Calculated properties

normal Si-Si bond with an extra H atom near the interface of SiO2 on the (001) face of relaxed Si0.25Ge0.75, depth in Si0.25Ge0.75 = 0.7 Å, relative to interface 2 by HISS (remark: one site in one model; the passivant doesn't stay bonded at the defect; the defect moves or rebonds away from this site; its rebonding leaves an atom further out short of a bond; the same calculation in HSE06 missed its lab check) => (+1/-1) charge transition level above the VBM of Si0.25Ge0.75 0.60 eV